Computed values

SiO2(101) (α-cristobalite, single SiOH: 4.9 nm⁻²), surface O atom (bonded to Si, and to Hf of the adsorbate; 0.3 Å below the adsorbate-free surface's top heavy atom) beside the adsorbed product of the step O-Hf(NEtMe)3* + iPrOH → O-Hf(NEtMe)2(OiPr)* + HNEtMe (earlier: Hf(NEtMe)4 binds at O-H and loses NEtMe as HNEtMe), adsorbate coverage of 0.61 per nm²
functional: PBEsol ΔSCF on r²SCAN+rVV10 geometries
remark: its lab check passed, but had no case like this; the product may have lower forms
oxygen 1s ionisation energy referred to the adsorbate-free surface's vacuum level after calibration against a single measured line: 536.40 eV
EB(O 1s) − EB(substrate O 1s): -1.55 eV